compound & space group & theory & computed smallest direct band-gap energy E$_g$,dir [eV] \\
\hline
hexagonal perovskite RbMgH3 & P63/mmc & DFT-r2SCAN & 3.57 \\